Computed values

Crystal & Symmetry & Functional & Remark & Result \\
\hline
tetragonal BaLaGaO4 & I4mm & DFT (PBE) & doubtful & longest O–neighbour distance in the first coordination sphere 2.419 Å \\
BaSr2Hf3O9 & P-3m1 & DFT (PBE) & - & CBM effective mass 0.48 m_0 \\